Computed values

LAK with a full core hole on r2SCAN geometries gives an O atom (neighbours Ga at 1.88 Å (which has 4 O), Ga at 1.94 Å (4 O), In at 2.16 Å (5 O), Zn at 2.29 Å (4 O); 2.33 Å from the defect) at an O vacancy (charge +2; the missing O was bonded to 2 Ga and 1 Zn; nearest metals Zn at 2.2 Å, Ga at 2.3 Å, Ga at 2.3 Å, Ga at 3.0 Å and Ga at 3.2 Å) in amorphous oxide with a metal composition of In:Ga:Zn = 1:2:1 (remark: such values missed their lab check; a learned potential made the glass) a shift of the onset of the O K-edge absorption (relative to the same atom without the defect) of -0.09 eV and a shift of the centroid of the O K-edge absorption (relative to the same atom without the defect) of -0.45 eV. PBEsol with a finer k-mesh on r2SCAN+rVV10 geometries gives a wurtzite GaN(0001) film sandwiched between Ta-terminated TaN(111) electrodes under short-circuit conditions (single-domain model, film thickness of 8 cation planes, TaN (rock salt) epitaxially strained to the film) (remark: the same calculation in HSE06 missed its lab check; an interface reacted; a band edge is near the Fermi level in r2SCAN+rVV10, so carriers may spill into the film; in GaN, electron barriers came out too high and hole barriers too low) an electron barrier (interface that the polarization points away from) of 0.36 eV, an electron barrier (interface that the polarization points toward) of -0.09 eV, a hole barrier (interface that the polarization points away from) of 1.57 eV and a hole barrier (interface that the polarization points toward) of 2.02 eV. HSE06 hybrid DFT predicts that a Si atom (bonded to 1 O at 1.70 Å and 2 Si at 2.42 to 2.43 Å; 0.0 Å from the defect's centre; 0.1 Å into the Si from the Si/SiO2 interface at the channel's lower face) at a Si dangling bond (backed by two Si and one O) (charge -1; 0.1 Å into the Si from the Si/SiO2 interface at the channel's lower face) in a stack of HfO₂ on SiO₂/Si(001) (remark: one small model of the interface) has an intrinsic-atomic-orbital (IAO) charge of Si (ground state) of 0.20 e. a collision-limit estimate on ωB97M(2)//PBE0-D3(BJ) predicts that the gas-phase reaction Hf(NH2)3(NMe2) → Hf(NH2)2(NMe2) + NH2 (remark: not checked against measurements; a structure keeps a stray imaginary mode) has a log10 of an upper bound on the high-pressure rate constant in s⁻¹ (200 °C) of -30.7, a log10 of an upper bound on the high-pressure rate constant in s⁻¹ (300 °C) of -22.2 and a log10 of an upper bound on the high-pressure rate constant in s⁻¹ (400 °C) of -16.3.